Calculations on GaN (P6_3mc) (B4 structure, shear plane (0001), shear direction [1-100], other stresses relaxed to a constant 2 GPa hydrostatic tension, stress and strain as increments from the hydrostatic state) with r2SCAN yield an enthalpy per atom relative to the unsheared state at a shear strain of 35.9% of 361.5 meV atom⁻¹.
Calculations on Cu (Fm-3m) (relaxed [100] tensile loading at a fixed hydrostatic pressure of 4 GPa, with the pressurized crystal as the stress and strain reference) with r2SCAN (remark: past the first instability in r2SCAN) yield a H(ε = 10%) − H(ε = 0) in tension of 36.3 meV atom⁻¹, a H(ε = 12.5%) − H(ε = 0) in tension of 57.5 meV atom⁻¹, a H(ε = 15%) − H(ε = 0) in tension of 83.3 meV atom⁻¹, a H(ε = 17.5%) − H(ε = 0) in tension of 113.8 meV atom⁻¹, a H(ε = 20%) − H(ε = 0) in tension of 148.3 meV atom⁻¹ and a H(ε = 22.5%) − H(ε = 0) in tension of 186.5 meV atom⁻¹.
Calculations on Mo (Im-3m) (relaxed [111] tensile loading at a fixed hydrostatic pressure of 4 GPa, with the pressurized crystal as the stress and strain reference) with r2SCAN yield a H(ε = 15%) − H(ε = 0) in tension of 211.4 meV atom⁻¹, a H(ε = 17.5%) − H(ε = 0) in tension of 272.2 meV atom⁻¹, a H(ε = 20%) − H(ε = 0) in tension of 338.3 meV atom⁻¹, a H(ε = 22.5%) − H(ε = 0) in tension of 408.1 meV atom⁻¹, a H(ε = 25%) − H(ε = 0) in tension of 479.8 meV atom⁻¹ and a H(ε = 27.5%) − H(ε = 0) in tension of 549.1 meV atom⁻¹.
Calculations on Ir (Fm-3m) (under a constant hydrostatic tension of 2 GPa, in tension along [111], other stresses relaxed, stress and strain counted from the hydrostatic state) with r2SCAN (remark: past the first instability in r2SCAN) yield a H(ε = 22.5%) − H(ε = 0) in tension of 723.7 meV atom⁻¹.